rev-vdW-DF2 run on reaction H2* + Cl* → HCl* + H* on Al-terminated γ-TiAl(110) (remark: a lower path, on which other bonds change too, may exist) finished: H–H distance at the transition state (breaking bond) = 1.55 Å, length of the forming H-Cl bond in the transition state = 1.34 Å, imaginary frequency of the transition state (magnitude, rigid slab) = 414 cm-1, net atomic Bader charges summed over the adsorbate in the transition state = -0.82 e, zero-point energy correction to the forward activation energy = -0.01 eV
rev-vdW-DF2 run on the reaction H2* → 2 H* on Ru(10-11) (remark: it probably has a faster way to split) finished: H–H distance at the transition state (breaking bond) = 1.07 Å, imaginary frequency of the transition state (magnitude, rigid slab) = 612 cm-1, net atomic Bader charges summed over the adsorbate in the transition state = -0.12 e, zero-point energy correction to the forward activation energy = -0.07 eV
rev-vdW-DF2 run on H2(a) → 2 H(a) over Ni(111) (remark: it probably has a faster way to split) finished: H–H distance at the transition state (breaking bond) = 1.13 Å, imaginary frequency of the transition state (magnitude, rigid slab) = 769 cm-1, net atomic Bader charges summed over the adsorbate in the transition state = -0.10 e, zero-point energy correction to the forward activation energy = -0.10 eV
rev-vdW-DF2 run on the reaction H2* → 2 H* on Mo(321) precovered with 16.2 Si per nm², 1.11 nm² cell finished: H–H distance at the transition state (breaking bond) = 0.94 Å, imaginary frequency of the transition state (magnitude, rigid slab) = 746 cm-1, net atomic Bader charges summed over the adsorbate in the transition state = -0.29 e, zero-point energy correction to the forward activation energy = -0.01 eV
rev-vdW-DF2 run on reaction H2* → 2 H* on Si/Ti-terminated C54-TiSi2(131) (axes a < b < c) finished: H–H distance at the transition state (breaking bond) = 1.12 Å, imaginary frequency of the transition state (magnitude, rigid slab) = 944 cm-1, net atomic Bader charges summed over the adsorbate in the transition state = -0.51 e, zero-point energy correction to the forward activation energy = -0.07 eV
rev-vdW-DF2 run on H2* → 2 H* on N/Ti-terminated TiN(100) finished: H–H distance at the transition state (breaking bond) = 1.19 Å, imaginary frequency of the transition state (magnitude, rigid slab) = 1003 cm-1, net atomic Bader charges summed over the adsorbate in the transition state = -0.14 e, zero-point energy correction to the forward activation energy = -0.02 eV
rev-vdW-DF2 run on surface reaction H2* + F* → HF* + H* on the Rh(111) surface finished: H–H distance at the transition state (breaking bond) = 1.00 Å, length of the forming H-F bond in the transition state = 1.39 Å, imaginary frequency of the transition state (magnitude, rigid slab) = 626 cm-1, net atomic Bader charges summed over the adsorbate in the transition state = -0.44 e, zero-point energy correction to the forward activation energy = -0.01 eV